Calculated properties

According to rev-vdW-DF2, NH2NH* on C6H6-precovered Mo(110), 1.1 C6H6 nm⁻² (A = 1.75 nm²) has a shortest N–Mo bond length between adsorbate and surface of 2.16 angstrom, a N-H bond length of the adsorbed species of 1.03 angstrom and a nitrogen–nitrogen bond length in the adsorbate of 1.46 angstrom.